Calculated properties

Compound	Space group	Case	Method	Remark	Result
SrSb2O4	R-3m	-	HSE06+D3	doubtful: the cell is unstable against strain in DFT	c$_{11}$ 101.1 GPa; c$_{12}$ 101.7 GPa; c$_{13}$ 6.90 GPa; c$_{33}$ 25.58 GPa; c$_{44}$ -5.45 GPa
CsBrF2	R-3m	on the lattice of RbBrF2	SevenNet-l3i5 (machine-learned potential)	doubtful: it relaxed to a cell whose proportions differ from the given one's by over 8%	c$_{11}$ 29.76 GPa; c$_{12}$ 27.45 GPa; c$_{13}$ 19.73 GPa; c$_{33}$ 10.17 GPa; c$_{44}$ -0.87 GPa
potassium plutonium chloride K$_{2}$PuCl$_{6}$	P$\bar{3}$m1	-	GGA-PBEsol	-	c$_{11}$ 28.74 GPa; c$_{12}$ 10.40 GPa; c$_{13}$ 6.45 GPa; c$_{33}$ 18.97 GPa; c$_{44}$ -3.69 GPa; largest local magnetic moment (spin contribution) 3.944 μ_B
PdAuSn$_{4}$ intermetallic	P4/mmm	-	PET-OMat-S (machine-learned potential)	-	c$_{11}$ 70.32 GPa; c$_{12}$ 68.42 GPa; c$_{13}$ 61.63 GPa; c$_{33}$ 88.04 GPa; c$_{44}$ 2.12 GPa
CoPt$_{4}$Zn intermetallic	P4/mmm	-	GGA-PBEsol	-	c$_{11}$ 432.9 GPa; c$_{12}$ 126.9 GPa; c$_{13}$ 198.0 GPa; c$_{33}$ 317.9 GPa; c$_{44}$ 104.0 GPa; Poisson's ratio (Hill) 0.331
Li$_{2}$KICl$_{2}$	I$\bar{4}$2m	-	PET-MAD-S 1.6 (machine-learned potential)	-	c$_{11}$ 20.71 GPa; c$_{12}$ 21.69 GPa; c$_{13}$ 15.27 GPa; c$_{33}$ 29.04 GPa; c$_{44}$ 1.69 GPa
HgPbSeTe	R3m	-	PET-OMat-S (machine-learned potential)	-	c$_{11}$ 35.84 GPa; c$_{12}$ 21.42 GPa; c$_{13}$ 17.68 GPa; c$_{33}$ 32.29 GPa; c$_{44}$ -7.09 GPa
AuZn$_{5}$Ga$_{4}$ intermetallic	R$\bar{3}$m	-	SevenNet-l3i5 (machine-learned potential)	-	c$_{11}$ 56.17 GPa; c$_{12}$ 59.10 GPa; c$_{13}$ 52.47 GPa; c$_{33}$ 89.41 GPa; c$_{44}$ 2.99 GPa
Hf$_{2}$Ir$_{2}$Zn intermetallic	P4/mbm	-	PET-OMat-S (machine-learned potential)	-	c$_{11}$ 41.83 GPa; c$_{12}$ 295.3 GPa; c$_{13}$ 119.8 GPa; c$_{33}$ 259.5 GPa; c$_{44}$ 57.19 GPa
Ta2Ni2AlIn	P-4m2	on the lattice of Ta2Pt2AlIn	SevenNet-l3i5 (machine-learned potential)	-	c$_{11}$ 78.86 GPa; c$_{12}$ 97.82 GPa; c$_{13}$ 42.15 GPa; c$_{33}$ 131.7 GPa; c$_{44}$ 2.25 GPa
scandium tungsten nitride ScWN$_{3}$	R3c	on the lattice of YWN3	r²SCAN	-	c$_{11}$ 301.2 GPa; c$_{12}$ 120.2 GPa; c$_{13}$ 68.82 GPa; c$_{33}$ 191.8 GPa; c$_{44}$ -36.94 GPa
barium oxide BaO	P6$_{3}$mc	-	SG4	-	c$_{11}$ 72.18 GPa; c$_{12}$ 74.30 GPa; c$_{13}$ 23.91 GPa; c$_{33}$ 50.69 GPa; c$_{44}$ 19.83 GPa
SiH$_{4}$	I$\bar{4}$3m	-	vdW-DF3-opt2	-	c$_{11}$ 4.57 GPa; c$_{12}$ 4.42 GPa; c$_{44}$ 6.07 GPa
Al2BN2As	P3m1	-	MACE-MPA-0 (machine-learned potential)	-	c$_{11}$ -316.7 GPa; c$_{12}$ 613.6 GPa; c$_{13}$ 62.32 GPa; c$_{33}$ 190.3 GPa; c$_{44}$ 13.51 GPa
cesium rubidium silver fluoride Cs$_{2}$RbAgF$_{6}$	Fm$\bar{3}$m	-	GGA-PBEsol	doubtful: the cell is unstable against strain in DFT	c$_{11}$ 1.95 GPa; c$_{12}$ 48.68 GPa; c$_{44}$ 5.00 GPa
TaAsSe	P4/nmm	on the lattice of UAsSe	MACE-MPA-0 (machine-learned potential)	-	c$_{11}$ 54.53 GPa; c$_{12}$ 55.79 GPa; c$_{13}$ 32.53 GPa; c$_{33}$ -63.43 GPa; c$_{44}$ 4.19 GPa